Calculated properties

Formula & Case & Theory & Remark & Result \\
\hline
reaction Al(EtCp)Cl* → AlCl* + (EtCp)* on Al/Ru-terminated RuAl(110) & - & harmonic transition-state theory on r2SCAN+rVV10//rev-vdW-DF2 & the same calculation in rev-vdW-DF2 missed its lab check on barriers; an adsorbate's ring lies on the surface, and has nearly left its metal; the slab's lower magnetic state isn't used & log10 k$_{fwd}$ (s⁻¹) at 200 °C 11.7; log10 k$_{fwd}$ (s⁻¹) at 300 °C 11.9; log10 k$_{fwd}$ (s⁻¹) at 400 °C 12.0 \\
the reaction cyclo[C(CH3)CH2CH2CH2CH2]* → cyclo[C(CH3)CH2CH2CH2CH]* + H* on Hf/N-terminated HfN(100) & - & harmonic transition-state theory on RPBE//rev-vdW-DF2 & - & log10 k$_{fwd}$ (s⁻¹) at 200 °C 1.9; log10 k$_{fwd}$ (s⁻¹) at 300 °C 4.0; log10 k$_{fwd}$ (s⁻¹) at 400 °C 5.4; log10 of the site-normalized backward rate constant in s⁻¹ at unit coverages, 300 °C 3.9 \\
elementary step *MoO$_{2}$Br$_{2}$ → *MoOBr$_{2}$ + *O on tetragonal-phase MoSi$_{2}$(110) with mixed Mo/Si termination & - & harmonic transition-state theory on RPBE//rev-vdW-DF2 & it probably has a faster way to split; no saddle, as the path falls straight to the products & log10 k$_{fwd}$ (s⁻¹) at 200 °C 10.4; log10 k$_{fwd}$ (s⁻¹) at 300 °C 10.8; log10 k$_{fwd}$ (s⁻¹) at 400 °C 11.1; log10 of the site-normalized backward rate constant in s⁻¹ at unit coverages, 300 °C 9.6; common logarithm of the reaction probability per molecule striking the surface from the gas at 300 °C 0.0 \\
the reaction Zr(MeCp)2* + H* → Zr(MeCp)* + MeCpH* on Al-terminated D023-ZrAl3(110) & MeCpH: 1-methylcyclopentadiene & harmonic transition-state theory on optB88-vdW//rev-vdW-DF2 & the same calculation in rev-vdW-DF2 missed its lab check on barriers; the saddle is only one stage's, and another may be higher; DFT didn't follow the whole path; an earlier saddle may be higher & log10 of the forward rate constant in s⁻¹ at 200 °C, per site at unit coverages 4.5; log10 of the forward rate constant in s⁻¹ at 300 °C, per site at unit coverages 6.0; log10 of the forward rate constant in s⁻¹ at 400 °C, per site at unit coverages 7.0; log10 of the site-normalized backward rate constant in s⁻¹ at unit coverages, 300 °C 6.0 \\
Al(CH$_{3}$)$_{3}$* → Al(CH$_{3}$)$_{2}$* + CH$_{3}$* on Mo(110) precovered with 5.3 Cl atoms/nm² & in-plane cell area 1.12 nm² & harmonic transition-state theory on rev-vdW-DF2 & this method missed its lab check on clean surfaces' barriers; an adsorbed state may be short-lived; the layer rearranges into a higher form than its reference, and a lower one may exist; may be too fast, as any rise to the separated fragments isn't counted & log10 k$_{fwd}$ (s⁻¹) at 200 °C 11.8; log10 k$_{fwd}$ (s⁻¹) at 300 °C 12.1; log10 k$_{fwd}$ (s⁻¹) at 400 °C 12.4 \\
reaction AlI* → Al* + I* on Al-terminated Al3Ta(110) precovered with 17.2 Al per nm² & in-plane cell area 1.4 nm² & harmonic transition-state theory on rev-vdW-DF2 & this method missed its lab check on clean surfaces' barriers; the surface itself rearranges & log10 k$_{fwd}$ (s⁻¹) at 200 °C 8.6; log10 k$_{fwd}$ (s⁻¹) at 300 °C 9.3; log10 k$_{fwd}$ (s⁻¹) at 400 °C 9.8; log10 of the site-normalized backward rate constant in s⁻¹ at unit coverages, 300 °C 10.0; common logarithm of the reaction probability per molecule striking the surface from the gas at 300 °C 0.0 \\
cyclo[CH(CH$_{3}$)CH$_{2}$N(CH$_{3}$)$_{2}$SiHO]_ads → cyclo[CH(CH$_{3}$)CH$_{2}$N(CH$_{3}$)$_{2}$SiO]_ads + H_ads at the nickel (111) surface & - & harmonic transition-state theory on r2SCAN+rVV10//rev-vdW-DF2 & the same calculation in rev-vdW-DF2 missed its lab check on barriers & log10 k$_{fwd}$ (s⁻¹) at 200 °C 13.0; log10 k$_{fwd}$ (s⁻¹) at 300 °C 13.0; log10 k$_{fwd}$ (s⁻¹) at 400 °C 13.0; log10 of the site-normalized backward rate constant in s⁻¹ at unit coverages, 300 °C 10.8 \\
surface reaction TiBr$_{4}$* → TiBr$_{3}$* + Br* on the silicon-terminated (111) face of C54-phase TiSi$_{2}$ at an initial CH$_{3}$ coverage of 8.8 per nm² & in-plane cell area 1.36 nm² & harmonic transition-state theory on rev-vdW-DF2 & this method missed its lab check on clean surfaces' barriers; the surface itself rearranges; the layer rearranges into a higher form than its reference, and a lower one may exist; may include a further rebuilding of the surface; may be too fast, as any rise to the separated fragments isn't counted & log10 k$_{fwd}$ (s⁻¹) at 200 °C -4.1; log10 k$_{fwd}$ (s⁻¹) at 300 °C -1.3; log10 k$_{fwd}$ (s⁻¹) at 400 °C 0.6; log10 γ (reaction probability per gas-phase collision with the surface, no blocking by the layer, 300 °C) -13.7 \\
the reaction CHCCHCHCO* → CHCHCCH* + CO* on Pt(111) & - & harmonic transition-state theory on rev-vdW-DF2 & this method missed its lab check on barriers & log10 k$_{fwd}$ (s⁻¹) at 200 °C 6.6; log10 k$_{fwd}$ (s⁻¹) at 300 °C 7.9; log10 k$_{fwd}$ (s⁻¹) at 400 °C 8.7; log10 of the site-normalized backward rate constant in s⁻¹ at unit coverages, 300 °C 3.0 \\
the reaction OH* → H* + O* on Al-terminated NiAl(100) & - & harmonic transition-state theory on RPBE//rev-vdW-DF2 & - & log10 k$_{fwd}$ (s⁻¹) at 200 °C 6.0; log10 k$_{fwd}$ (s⁻¹) at 300 °C 7.2; log10 k$_{fwd}$ (s⁻¹) at 400 °C 8.1; log10 of the site-normalized backward rate constant in s⁻¹ at unit coverages, 300 °C 2.8 \\
H abstraction from adsorbed Cu(acac)2, giving Cu(CH$_{3}$C(O)CHC(CH$_{2}$)O)(acac)* and H*, on θ-CuAl$_{2}$(001) (Al termination) bearing a C$_{2}$H$_{5}$ precoverage of 2.7 nm⁻² & 1.83 nm² cell, acac: acetylacetonate & harmonic transition-state theory on RPBE//rev-vdW-DF2 & the surface itself rearranges; it may split as it lands; may be too fast, as any rise to the separated fragments isn't counted & log10 k$_{fwd}$ (s⁻¹) at 200 °C 5.1; log10 k$_{fwd}$ (s⁻¹) at 300 °C 6.6; log10 k$_{fwd}$ (s⁻¹) at 400 °C 7.6 \\
the reaction NiCl2* + SiCl3* → NiCl* + SiCl4* on Ni/Si-terminated NiSi(010) (axes b < a < c) & - & harmonic transition-state theory on optB88-vdW//rev-vdW-DF2 & the same calculation in rev-vdW-DF2 missed its lab check on barriers & log10 of the forward rate constant in s⁻¹ at 200 °C, per site at unit coverages 6.1; log10 of the forward rate constant in s⁻¹ at 300 °C, per site at unit coverages 7.4; log10 of the forward rate constant in s⁻¹ at 400 °C, per site at unit coverages 8.3; log10 of the site-normalized backward rate constant in s⁻¹ at unit coverages, 300 °C 13.1 \\
the reaction Ir(cod)(Cp)* → Ir(Cp)* + cod* on Ir(100) & cod: 1,5-cyclooctadiene & harmonic transition-state theory on optB88-vdW//rev-vdW-DF2 & the same calculation in rev-vdW-DF2 missed its lab check on barriers; only an estimate, as no saddle converged & log10 k$_{fwd}$ (s⁻¹) at 200 °C -17.8; log10 k$_{fwd}$ (s⁻¹) at 300 °C -12.5; log10 k$_{fwd}$ (s⁻¹) at 400 °C -8.7; log10 of the site-normalized backward rate constant in s⁻¹ at unit coverages, 300 °C -41.6; common logarithm of the reaction probability per molecule striking the surface from the gas at 300 °C -15.1 \\
ligand dissociation TiO(CH$_{3}$CH(CH$_{3}$)O)* → TiO* + CH$_{3}$CH(CH$_{3}$)O* on the N/Ti-terminated (100) facet of TiN & - & harmonic transition-state theory on rev-vdW-DF2 & this method missed its lab check on barriers & log10 k$_{fwd}$ (s⁻¹) at 200 °C -6.8; log10 k$_{fwd}$ (s⁻¹) at 300 °C -3.4; log10 k$_{fwd}$ (s⁻¹) at 400 °C -1.0; log10 of the site-normalized backward rate constant in s⁻¹ at unit coverages, 300 °C 8.7 \\
the reaction Rh(MeCp)* → Rh* + (MeCp)* on Rh(100) & - & harmonic transition-state theory on optB88-vdW//rev-vdW-DF2 & the same calculation in rev-vdW-DF2 missed its lab check on barriers; a ligand is bound by another atom than usual; an adsorbate's ring lies on the surface, and has nearly left its metal & log10 k$_{fwd}$ (s⁻¹) at 200 °C 11.1; log10 k$_{fwd}$ (s⁻¹) at 300 °C 11.4; log10 k$_{fwd}$ (s⁻¹) at 400 °C 11.6 \\
the reaction CH3* → CH2* + H* on Al-terminated γ-TiAl(110) precovered with 10.2 CH3 per nm² & 1.37 nm² cell & harmonic transition-state theory on rev-vdW-DF2 & this method missed its lab check on clean surfaces' barriers; the surface itself rearranges; the layer rearranges into a lower form than its reference; the layer has a lower arrangement that the search missed; counts from the reactant's rearranged layer; the top may be too high, as its layer is in a higher form than the reactant's; may include a further rebuilding of the surface & log10 k$_{fwd}$ (s⁻¹) at 200 °C 9.5; log10 k$_{fwd}$ (s⁻¹) at 300 °C 10.1; log10 k$_{fwd}$ (s⁻¹) at 400 °C 10.5; log10 of the site-normalized backward rate constant in s⁻¹ at unit coverages, 300 °C 0.0 \\
the reaction HfBr4* → HfBr3* + Br* on Si-terminated HfSi(210) (axes b < c < a) & - & harmonic transition-state theory on RPBE//rev-vdW-DF2 & - & log10 k$_{fwd}$ (s⁻¹) at 200 °C 7.0; log10 k$_{fwd}$ (s⁻¹) at 300 °C 8.0; log10 k$_{fwd}$ (s⁻¹) at 400 °C 8.7; log10 of the site-normalized backward rate constant in s⁻¹ at unit coverages, 300 °C 5.8; common logarithm of the reaction probability per molecule striking the surface from the gas at 300 °C -0.6 \\
SiHCl$_{3}$(ads) → SiCl$_{3}$(ads) + H(ads) on Si-terminated TaSi$_{2}$(10$\bar{1}$2), N(CH$_{3}$)$_{2}$-precovered at 3.9 nm⁻² & in-plane cell area 1.53 nm² & harmonic transition-state theory on r2SCAN+rVV10//rev-vdW-DF2 & the same calculation in rev-vdW-DF2 missed its lab check on clean surfaces' barriers; the barrier may be too low, as DFT didn't follow the whole path; may be too fast, as any rise to the separated fragments isn't counted & log10 k$_{fwd}$ (s⁻¹) at 200 °C -0.5; log10 k$_{fwd}$ (s⁻¹) at 300 °C 1.8; log10 k$_{fwd}$ (s⁻¹) at 400 °C 3.4; log10 γ (reaction probability per gas-phase collision with the surface, no blocking by the layer, 300 °C) -11.4 \\
the reaction CH3CH(CH3)OH* → CH3C(CH3)OH* + H* on Ru(0001) precovered with 5.9 Cl per nm² & 1.02 nm² cell & harmonic transition-state theory on RPBE//rev-vdW-DF2 & the barrier may be too high, as the path starts above the reactants' lowest state; the barrier may be too low, as DFT didn't follow the whole path; may be too fast, as any rise to the separated fragments isn't counted & log10 k$_{fwd}$ (s⁻¹) at 200 °C 1.1; log10 k$_{fwd}$ (s⁻¹) at 300 °C 3.3; log10 k$_{fwd}$ (s⁻¹) at 400 °C 4.9; log10 γ (reaction probability per gas-phase collision with the surface, no blocking by the layer, 300 °C) -14.7 \\
H elimination from adsorbed Si$_{3}$H$_{8}$ to adsorbed SiH$_{3}$SiH$_{2}$SiH$_{2}$ on Si-terminated IrSi(011) (lattice axes b < a < c) carrying 8.9 Cl/nm² & in-plane cell area 1.57 nm² & harmonic transition-state theory on rev-vdW-DF2 & this method missed its lab check on clean surfaces' barriers; the saddle has no imaginary mode on a rigid slab; DFT didn't follow the whole path & log10 k$_{fwd}$ (s⁻¹) at 200 °C 7.2; log10 k$_{fwd}$ (s⁻¹) at 300 °C 7.8; log10 k$_{fwd}$ (s⁻¹) at 400 °C 8.2; log10 of the site-normalized backward rate constant in s⁻¹ at unit coverages, 300 °C -0.9 \\
the reaction Ti(N(CH3)2)3* → Ti(N(CH3)2)2* + N(CH3)2* on Si/Ti-terminated Ti5Si3(0001) & - & harmonic transition-state theory on rev-vdW-DF2 & this method missed its lab check on barriers; the program warned about an electronic state & log10 k$_{fwd}$ (s⁻¹) at 200 °C 10.0; log10 k$_{fwd}$ (s⁻¹) at 300 °C 10.6; log10 k$_{fwd}$ (s⁻¹) at 400 °C 11.0; log10 of the site-normalized backward rate constant in s⁻¹ at unit coverages, 300 °C 6.0 \\
SiH$_{3}$Cl(a) → SiH$_{3}$(a) + Cl(a) on Si-terminated t-WSi$_{2}$(112) predosed to a coverage of 6.4 Br atoms/nm² & in-plane cell area 1.24 nm² & harmonic transition-state theory on optB88-vdW//rev-vdW-DF2 & the same calculation in rev-vdW-DF2 missed its lab check on clean surfaces' barriers; the surface itself rearranges; the layer has a lower arrangement that the search missed; the layer rearranges into a higher form than its reference, and a lower one may exist & log10 k$_{fwd}$ (s⁻¹) at 200 °C -7.4; log10 k$_{fwd}$ (s⁻¹) at 300 °C -4.1; log10 k$_{fwd}$ (s⁻¹) at 400 °C -1.7 \\
reaction Si3H8* → SiH3SiH2* + SiH3* on Ru/Si-terminated CsCl-type RuSi(110) precovered with 7.2 Cl per nm² & in-plane cell area 0.97 nm² & harmonic transition-state theory on r2SCAN+rVV10//rev-vdW-DF2 & the same calculation in rev-vdW-DF2 missed its lab check on clean surfaces' barriers; the surface itself rearranges; the layer rearranges into a higher form than its reference, and a lower one may exist; it may split as it lands; only an estimate, as no saddle converged & log10 k$_{fwd}$ (s⁻¹) at 200 °C 5.0; log10 k$_{fwd}$ (s⁻¹) at 300 °C 6.4; log10 k$_{fwd}$ (s⁻¹) at 400 °C 7.3 \\
CH$_{2}$CH* dissociation to C$_{2}$H$_{2}$* and H* on the Al/Rh-terminated RhAl(110) surface at a preadsorbed Al coverage of 15.8 nm⁻² & in-plane cell area 1.01 nm² & harmonic transition-state theory on RPBE//rev-vdW-DF2 & the surface itself rearranges & log10 k$_{fwd}$ (s⁻¹) at 200 °C 2.7; log10 k$_{fwd}$ (s⁻¹) at 300 °C 4.6; log10 k$_{fwd}$ (s⁻¹) at 400 °C 5.9; log10 of the site-normalized backward rate constant in s⁻¹ at unit coverages, 300 °C 7.9 \\
the reaction CH2CH* → CH2* + CH* on Al-terminated Ni2Al3(10-11) & - & harmonic transition-state theory on rev-vdW-DF2 & this method missed its lab check on barriers & log10 k$_{fwd}$ (s⁻¹) at 200 °C 2.1; log10 k$_{fwd}$ (s⁻¹) at 300 °C 4.2; log10 k$_{fwd}$ (s⁻¹) at 400 °C 5.7; log10 of the site-normalized backward rate constant in s⁻¹ at unit coverages, 300 °C -6.7 \\
reaction Rh(CH2CHCH2)(CO)2* → Rh(CH2CHCH2)(CO)* + CO* on Si-terminated MnP-type RhSi(011) (axes b < a < c) precovered with 20.2 Rh per nm² & in-plane cell area 1.58 nm² & harmonic transition-state theory on r2SCAN+rVV10//rev-vdW-DF2 & the same calculation in rev-vdW-DF2 missed its lab check on clean surfaces' barriers; an adsorbed state may be short-lived; it may split as it lands; the surface itself rearranges; may be too fast, as any rise to the separated fragments isn't counted & log10 k$_{fwd}$ (s⁻¹) at 200 °C 11.4; log10 k$_{fwd}$ (s⁻¹) at 300 °C 11.9; log10 k$_{fwd}$ (s⁻¹) at 400 °C 12.2 \\
reaction Ni(CH2CHCH2)(Cp)* → Ni(CH2CHCH)(Cp)* + H* on Ni-terminated δ-Ni2Si(100) (axes b < a < c) precovered with 5.7 CH3 per nm² & in-plane cell area 1.05 nm² & harmonic transition-state theory on optB88-vdW//rev-vdW-DF2 & the same calculation in rev-vdW-DF2 missed its lab check on clean surfaces' barriers; the layer rearranges into a higher form than its reference, and a lower one may exist; may be too fast, as any rise to the separated fragments isn't counted & log10 k$_{fwd}$ (s⁻¹) at 200 °C 3.4; log10 k$_{fwd}$ (s⁻¹) at 300 °C 5.0; log10 k$_{fwd}$ (s⁻¹) at 400 °C 6.1; log10 γ (reaction probability per gas-phase collision with the surface, no blocking by the layer, 300 °C) -5.3 \\
SiH$_{3}$Cl* dissociation to SiH$_{2}$Cl* and H* on the Co/Si-terminated CoSi(100) surface at a preadsorbed Cl coverage of 8.5 nm⁻² & in-plane cell area 1.17 nm² & harmonic transition-state theory on optB88-vdW//rev-vdW-DF2 & the same calculation in rev-vdW-DF2 missed its lab check on clean surfaces' barriers; the surface itself rearranges; an adsorbed state may be short-lived & log10 k$_{fwd}$ (s⁻¹) at 200 °C -1.3; log10 k$_{fwd}$ (s⁻¹) at 300 °C 0.8; log10 k$_{fwd}$ (s⁻¹) at 400 °C 2.3 \\
the reaction SiHCl3* → SiHCl2* + Cl* on Si-terminated NiSi2(111) precovered with 1.7 PF3 per nm² & 1.15 nm² cell & harmonic transition-state theory on rev-vdW-DF2 & this method missed its lab check on clean surfaces' barriers; DFT didn't follow the whole path & log10 k$_{fwd}$ (s⁻¹) at 200 °C 7.5; log10 k$_{fwd}$ (s⁻¹) at 300 °C 8.4; log10 k$_{fwd}$ (s⁻¹) at 400 °C 9.0; log10 γ (reaction probability per gas-phase collision with the surface, no blocking by the layer, 300 °C) -4.1 \\